Simulation summary

formula, symmetry, system, functional, ∠Si–H–Ag [°]
diamond cubic Si, Fd-3m, "Ag on Si's site next to interstitial H, charge -1, Cs symmetry, atom: the defect's H, with 1 Si and 1 Ag as neighbours", r2SCAN, 114